First-principles data

TaNb2Si5Ge (P1)
functional: PET-OMAD-S (machine-learned potential)
B0: 165 GPa

Zr2V3Al (R-3m)
functional: HSE06
B0: 141 GPa

BaNi3 (R-3m)
functional: PBEsol
B0: 81 GPa

Co4Pt3 (I4/mmm)
functional: EAM (force field)
B0: 208 GPa

FeCo2Ni (P3m1)
functional: MEAM (force field)
B0: 198 GPa

CaV3O8 (C2/m)
functional: PET-OMat-S (machine-learned potential)
B0: 60 GPa

Au4Cu (I4/mmm)
functional: EAM (force field)
B0: 154 GPa

Zr3ZnIn2 (P4/mmm)
functional: PBEsol
B0: 107 GPa